compound & space group & case & functional & remark & surface energy σ [J/m²] \\
\hline
CsGeBiBr6 & P312, #149 & (11-20) face, 7.3 Å slab & HSE12s & doubtful: it includes the strain energy of another functional's geometry & 0.06 \\
Co3Ni & Pm-3m, #221 & (111) face, 8.0 Å slab & CHGNet 0.3.0 (machine-learned potential) & - & 1.43 \\
YSc2Al6 & P6/mmm, #191 & (10-10) face, 13.4 Å slab & r²SCAN+SOC & doubtful: it includes the strain energy of another functional's geometry & 1.36 \\
InTaO3 & C2/m & (100) surface, 9.5 Å film & hybrid DFT (HSE06) & doubtful: it includes the strain energy of another functional's geometry & 0.85 \\
TaMo10 & C2/m & (110) surface, 8.3 Å film & PET-MAD-S 1.6 (machine-learned potential) & - & 3.25 \\
Cs3AuO & P63/mmc & (10-10) surface, 13.4 Å film & vdW-DF3-opt1 & doubtful: it includes the strain energy of another functional's geometry & 0.15 \\
Sc5ZrIn4 & P4/mmm, #123 & (110) face, 9.3 Å slab & optB88-vdW & doubtful: it includes the strain energy of another functional's geometry & 1.17 \\
MoIr5 & C2/m, #12 & (010) face, 7.7 Å slab & HSE12+SOC & doubtful: it includes the strain energy of another functional's geometry & 3.57 \\